- Pca2_1 HfO2 (101) slab in vacuum (8 cation layers), P along c, 1 F⁻ added to the P+ surface and 1 H⁺ to the P− surface per 36 Å²: r²SCAN+rVV10 (remark: not checked against measurements; sensitive to the arrangement of H; the k-mesh can miss a band edge) electron affinity (from the bulk band edge, polarization's positive face) 2.14 eV, electron affinity (from the bulk band edge, polarization's negative face) 1.25 eV
- nonpolar o-phase (Pbcn) ZrO2 (011) film with 8 layers of metal ions and vacuum on both sides, Miller indices referred to a 5.0 × 5.6 × 5.2 Å cell, 3 H2O adsorbed per 38 Å² surface cell on each side: one-shot HSE06 on r²SCAN+rVV10 orbitals and geometries (remark: not checked against measurements; the Pbcn crystal isn't quite a minimum; sensitive to the arrangement of H; the k-mesh can miss a band edge) electron affinity (from the bulk band edge, face with the higher vacuum level) 1.29 eV, electron affinity (from the bulk band edge, face with the lower vacuum level) 0.77 eV
- free-standing (100) slab of tetragonal (P42/nmc) Hf0.5Zr0.5O2 with 8 cation layers, indexed with a = 3.6 Å, b = 3.6 Å, c = 5.2 Å, Hf and Zr on alternating planes, each surface with 2 × (2 F in place of one O) per 37 Å²: one-shot HSE06 on r²SCAN+rVV10 orbitals and geometries (remark: not checked against measurements; it may have no barrier to the lower form; only metastable; the k-mesh can miss a band edge) electron affinity (from the bulk band edge, mean of both faces) 4.59 eV
- a free-standing (001) film of 10 cation layers cut from rutile (P42/mnm) SnO2, bare: r²SCAN+rVV10 (remark: not checked against measurements; the k-mesh can miss a band edge) electron affinity (from the bulk band edge, mean of both faces) 4.83 eV
- c-CeO2(110) (fluorite, Fm-3m, free-standing slab, 8 cation layers), under -2% biaxial strain, clean surfaces: one-shot HSE06 on r²SCAN+rVV10 orbitals and geometries (remark: not checked against measurements; one-shot gaps come out too wide in this compound; the k-mesh can miss a band edge) electron affinity (from the bulk band edge, mean of both faces) 1.47 eV
- a free-standing (11-20) film of 10 cation layers cut from wurtzite (P63mc) ZnO, with 1 HCl taken up on each face per 29 Å² cell: r²SCAN+rVV10 (remark: not checked against measurements; sensitive to the arrangement of H; the k-mesh can miss a band edge) electron affinity (from the bulk band edge, mean of both faces) 5.97 eV
- free-standing rock-salt (Fm-3m) AlN(110) slab with 12 cation layers, pristine surface: r²SCAN+rVV10 (remark: not checked against measurements; the k-mesh can miss a band edge) electron affinity (from the bulk band edge, mean of both faces) 0.01 eV
- freestanding 6-cation-layer (100) slab cleaved from bulk C2/m β-Ga2O3, indexed with a = 12.2 Å, b = 3.0 Å, c = 5.8 Å, clean slab biaxially strained by +2%: r²SCAN+rVV10 (remark: not checked against measurements; the k-mesh can miss a band edge) electron affinity (from the bulk band edge, mean of both faces) 4.44 eV
- freestanding (110)-oriented rutile GeO2 (P42/mnm) film 4 cation layers thick, 1 adsorbed NH3 per face in a 2×1 cell (36 Å²): one-shot HSE06 on r²SCAN+rVV10 orbitals and geometries (remark: not checked against measurements; sensitive to the arrangement of H; the k-mesh can miss a band edge) electron affinity (from the bulk band edge, mean of both faces) 3.09 eV
- anatase TiO2 (001) (bulk I41/amd, free-standing slab, 6 cation layers), 3 adsorbed HCl per face in a 2×2 cell (57 Å²): one-shot HSE06 on r²SCAN+rVV10 orbitals and geometries (remark: not checked against measurements; sensitive to the arrangement of H; one-shot gaps come out too wide in this compound; the k-mesh can miss a band edge) electron affinity (from the bulk band edge, face with the higher vacuum level) 5.10 eV, electron affinity (from the bulk band edge, face with the lower vacuum level) 5.06 eV
- a free-standing (11-20) film of 6 cation layers cut from α (corundum, R-3c) Al2O3, indexed on a 4.8 × 4.8 × 13.0 Å cell, with 2 HF taken up on each face per 36 Å² cell: one-shot HSE06 on r²SCAN+rVV10 orbitals and geometries (remark: not checked against measurements; sensitive to the arrangement of H; the k-mesh can miss a band edge) electron affinity (from the bulk band edge, mean of both faces) 0.74 eV